hexagonal NiAuPd3In (space group P-6m2)
functional: WC
remark: doubtful: the average over energy may be far from the value at the Fermi level itself, and can even change the other way
N(E) within ~0.2 eV of EF: 0.496 states/eV per atom

LaGa6Al (space group P4/mmm), +3% uniaxial strain along [110]
functional: PBEsol
N(E) within ~0.2 eV of EF: 0.379 states/eV per atom
stress along the uniaxial loading direction (positive for tension): 0.482 GPa

GePbC (space group P-3m1)
functional: optB88-vdW
N(E) within ~0.2 eV of EF: 0.154 states/eV per atom

tetragonal PtPdFe3 (space group I4mm)
functional: HSE06
N(E) within ~0.2 eV of EF: 0.419 states/eV per atom
spin polarisation near the Fermi level: -54.26 %
maximum local spin moment: 3.325 μB